First-principles data

When the reaction [C4H9S]* + MoCl5 → Cl* + [C4H9S]MoCl4 at a full inhibitor layer of butanethiol (bound by BuSH → C4H9S* + ½ H2; 6.1 per nm²) on bare W(110) (1.48 nm² cell, gas at 10 Pa) is calculated with transition-state theory on optB88-vdW//r2SCAN+rVV10 (remark: not checked against measurements; each molecule is taken to wait as the bound ion; from a constrained structure, not a true saddle; the top may be a constrained point on the way into the layer; with estimated vibrations), the base-10 logarithm of the reactive sticking coefficient, 400 °C is -21.0.
When the reaction MoCl5 → MoCl4* + Cl* at a full inhibitor layer of benzoic acid (bound by PhCOOH → C7H5O2* + ½ H2; 5.6 per nm²) on bare TiN(100) slab (1.78 nm² surface unit cell, gas-phase pressure of 10 Pa) is calculated with transition-state theory on r2SCAN+rVV10 (remark: not checked against measurements; a surface atom is drawn up, over an unknown barrier; each molecule is taken to wait as the bound ion; from a constrained structure, not a true saddle; with estimated vibrations), the base-10 logarithm of the reactive sticking coefficient, 400 °C is -34.9.